AgP₃O₈ (110) surface (C2/m), 4.1 Å film | HISS | calculated band gap: 5.99 eV
WReS3Se (Cm), sheet, 2 layers | LDA | average DOS within approximately ±0.2 eV of the Fermi level: 0.493 states/eV per atom
Co₃MoTi₄ (110) surface (P4/mmm), 10.7 Å film | HSE06 | average DOS within approximately ±0.2 eV of the Fermi level: 0.440 states/eV per atom
delafossite CuInO2 (R-3m), Ag substituting for In, 1 in 7 | PBEsol | total spin magnetic moment of the cell: 2 Bohr magnetons | maximum site-projected spin moment: 0.463 Bohr magnetons
alpha-MoNiO₄, platinum dopant on a nickel site (PtNi) (site 2 of 2), 1 in 4 | r²SCAN | unit-cell edge length a: 10.15 Å | unit-cell edge length b: 8.571 Å | c-axis lattice parameter: 8.184 Å | average distance from the impurity site to the 6 nearest atoms: 2.217 Å | ΔV_atom/V_atom: 6.995 %
InAl3N2P2 (P3m1), (11-20) surface, 7.0 Å film | HSE06 | calculated minimum direct band gap: 1.659 eV
NiAgAl3 (R3m), (11-20) surface, 5.7 Å film | LDA | average DOS within approximately ±0.2 eV of the Fermi level: 0.631 states/eV per atom
AuNi₂Se₃ (P3̄m1), indium dopant on a gold site (InAu), 1 in 6 | PBEsol | average DOS within approximately ±0.4 eV of the Fermi level: 0.326 states/eV per atom
TaAs (I41md), V substituting for Ta, 1 in 18 | PBEsol | ΔE_sub: 0.33 eV
post-perovskite MgSiO₃, lead dopant on a silicon site (PbSi), 1 in 6 | r²SCAN | calculated max. energy gap near E_F: 3.061 eV | calculated gap between the highest occupied and lowest unoccupied levels: 3.061 eV [experiment: undoped MgSiO3 (enstatite, Pbca): band gap = 8.8 eV (300 K, normal-incidence specular reflectance)]
Pt2Sn3 (P63/mmc) | MS-PBEl | average DOS within approximately ±0.4 eV of the Fermi level: 0.322 states/eV per atom
CdNi₄Pr (F4̄3m), mercury dopant on a cadmium site (HgCd), 1 in 4 | r²SCAN (remark: doubtful: the cells may be in different spin or electronic states, so their differences needn't come from the stated change) | average DOS within approximately ±0.4 eV of the Fermi level: 1.045 states/eV per atom | spin polarization around the Fermi energy: 61.51 % | total spin magnetic moment of the cell: 4.702 Bohr magnetons